Calculated properties

[DFT (PBEsol)] Sn3SiGe4 (Pmm2), at 1.5 GPa: lowest zone-center optical phonon frequency (negative if imaginary) = 33.42 cm⁻¹
[RPA@r2SCAN] Ni₂CuGa (No. 123): formation energy from the elements = -0.27 eV atom⁻¹
[PET-MAD-S 1.6 (machine-learned potential)] L12 Pt3In (Pm-3m): lowest zone-center optical phonon frequency (negative if imaginary) = 103.5 cm⁻¹
[DFT (PBEsol)] Ce₄Mn₄SiGe₃ (No. 107), under 5 GPa (remark: without LO-TO splitting): top zone-centre optical mode = 376 cm⁻¹
[HSE06 hybrid DFT] SrAg5 (P6/mmm), +1.5% biaxial strain in the (11-20) plane: calculated bandgap = 0.00 eV
[DD-r2SCANH] Rb₂Na₂ZrS₃Se (No. 1), in the Cs₂Na₂ZrS₃Se lattice: calculated smallest valence-to-conduction band gap at the same k-point = 5.322 eV
[r2SCAN meta-GGA] zinc blende BeS (No. 216), -1.5% biaxial (111) strain at constant perpendicular cell length: calculated bandgap = 3.49 eV [measured: unstrained BeS (F-43m): band gap 5.5 eV]
[DFT (PBEsol)] Na₂LiTaS₄ (No. 111): Hill shear modulus = 4.50 GPa, VRH Young's modulus = 11.69 GPa, elastic constant C11 = 25.12 GPa, elastic constant C12 = 2.34 GPa, elastic constant C13 = 1.70 GPa
[DFT (PBEsol)] NaSr₂LaSe₄ (No. 10), -1.5% biaxial (001) strain at constant perpendicular cell length: energy relative to the unstrained structure = 4.234 meV per atom, average in-plane normal stress (+ tensile, − compressive) = -1.635 GPa
[r2SCAN meta-GGA] Ag₂ZnSnS₃Te (No. 8): conduction-band effective mass = 0.11 m_0
[DFT (PBEsol)] HfMnCoGe (No. 216) (remark: without LO-TO splitting): top zone-centre optical mode = 263 cm⁻¹
[HSE06 hybrid DFT] Ca2CoPt3 (C2/m): calculated bandgap = 0.00 eV
[DFT (PBEsol)] L10 PtPd: density of states within about 0.2 eV of the Fermi energy = 1.847 states/eV per atom, mean Fermi velocity ⟨v_F⟩ = 3.355 10⁵ m/s, Drude ħω_p (rms average over x, y and z) = 7.807 eV, in-plane Drude plasma frequency = 7.921 eV, unscreened plasma frequency along c = 7.574 eV, bulk resistivity × MFP, directional mean = 4.042 10⁻¹⁶ Ω m²
[r2SCAN meta-GGA] MgZn₂F₆ (No. 162): volume per atom = 11.1 A^3/atom
[DFT (PBEsol)] TaNbW₄Mo₂ (No. 115): volume per atom = 16.0 A^3/atom
[PET-OMat-S (machine-learned potential)] BaLaNi₂As₂ (No. 164): lowest zone-center optical phonon frequency (negative if imaginary) = 67.82 cm⁻¹